First-principles data

compound, method, remark, "surface binding energy of the adsorbate, Eb (negative if bound) [eV]"
PH3* on mixed Ru/Si-terminated RuSi(110) (CsCl structure), rev-vdW-DF2, "this method missed its lab check; some starts fell apart, so it may be short-lived", -1.46